Computed values

an O vacancy near the interface of amorphous HfO2 on amorphous InGa3Zn2O8, 2.6 Å into the amorphous InGa3Zn2O8 from interface 2, at a site bonded to 1 Ga + 1 In + 1 Zn by HISS (remark: one site in one model; a metastable level in HSE06; the glass itself may hold the carrier; the same calculation in HSE06 missed its lab check) → thermodynamic transition level ε(+1/0) relative to the valence band maximum of amorphous InGa3Zn2O8 2.98 eV
near-interfacial V_O in an amorphous Al2O3/InGa3Zn2O8 bilayer, both layers amorphous, 0.7 Å into the amorphous Al2O3 from interface 1, at a site bonded to 3 Al by hybrid DFT (HSE06) (remark: one site in one model; one charge is only metastable; a lower structure may be missing; this method missed its lab check) → thermodynamic transition level ε(+2/+1) relative to the valence band maximum of amorphous InGa3Zn2O8 4.56 eV, depth of the (+2/+1) defect level below the conduction band edge of amorphous InGa3Zn2O8 -1.70 eV, thermodynamic transition level ε(+2/+1) relative to the valence band maximum of amorphous Al2O3 4.29 eV, depth of the (+2/+1) defect level below the conduction band edge of amorphous Al2O3 1.15 eV, thermodynamic transition level ε(+2/0) relative to the valence band maximum of amorphous InGa3Zn2O8 3.95 eV, depth of the (+2/0) defect level below the conduction band edge of amorphous InGa3Zn2O8 -1.09 eV